Simulation summary

Calculations on Cd substituting for Bi in NaBi (P4/mmm) (1 in 16) with PBE+D3(BJ) (remark: doubtful) yield a substitution energy of 0.48 eV.